Simulation summary

[r²SCAN+U] Ca8Zn3CoSi8O28 (P-4, #81): NN Si–O separation = 1.60 Å, NN Zn–O separation = 1.93 Å, NN Co–O separation = 1.95 Å, NN Ca–O separation = 2.38 Å
[r²SCAN] Hf3Ir2PdAl3 (P-62m): NN Pd–Al separation = 2.55 Å, NN Ir–Al separation = 2.71 Å, NN Hf–Ir separation = 2.78 Å
[r²SCAN+rVV10] RbAgIBr6 (Imm2, #44): NN Ag–Br separation = 2.53 Å, NN I–Br separation = 2.64 Å, NN Rb–Br separation = 3.40 Å
[r²SCAN+rVV10] La-Co-Bi compound La3CoBi (Pm, #6): nearest-neighbour Co–Co distance = 2.30 Å, NN La–Co separation = 2.40 Å, NN La–Bi separation = 3.41 Å